Sr2GaSiN [P21/m] / SOGGA11 / Hill-averaged shear modulus G_H: 30.16 GPa / Young's modulus (Voigt–Reuss–Hill average): 73.25 GPa / Γ-point frequency of the computational cell's topmost phonon branch: 594.0 1/cm / Voigt-Reuss-Hill Poisson ratio ν_VRH: 0.214 / longitudinal sound speed in the polycrystalline material: 4.617 km s⁻¹ / S-wave velocity of the polycrystalline material: 2.784 km s⁻¹
2H-niobium(IV) selenide, molybdenum on the niobium site (Mo_Nb), 1 in 8 / rVV10 / N(E) within ~0.4 eV of E_F: 0.708 states/eV per atom
Zr2Pt3Se10 [C2/m, #12], 2D sheet, 1 layer / HSEsol+SOC / calculated electronic band gap: 1.20 eV
β-Mn3Al9Si, cadmium on the aluminum site (Cd_Al) (13-fold site), 1 in 18 / PBEsol+DMFT / largest long-lived d-shell local moment in the paramagnetic state: 1.094 μ_B / largest equal-time local magnetic moment of any d shell: 2.175 μ_B
MgZn2Te3 [Cmc2_1, #36] / r2SCAN / cell volume per atom: 30.3 Å³ per atom
Fe5GaAl2 [I4/mmm, #139], neutral aluminum-on-gallium antisite defect (Al_Ga), 32-atom cell, from the pure elements / HSE06 (remark: doubtful: it includes the strain energy of another functional's geometry) / E_f: -0.25 eV
Ca3Ga4Al2 [C2/m] / r2SCAN / N(E) within ~0.2 eV of E_F: 0.342 states/eV per atom
BaSr3Po4 [Pm-3m, #221] / HSE12s / calculated electronic band gap: 2.12 eV